Calculated properties

[r²SCAN+rVV10] AsSb3Se4Te2 (Pm, no. 6): formation enthalpy = -0.15 eV/atom